a lone HF molecule on free-standing graphene with an N_4-divacancy complex, i.e. 4 rim atoms replaced by N was studied in HSE06-D3(BJ) on r2SCAN+rVV10 geometries (remark: r2SCAN+rVV10 missed its lab check on the few such cases measured), where its physical adsorption energy (negative = energetically favorable) equals -0.590 eV.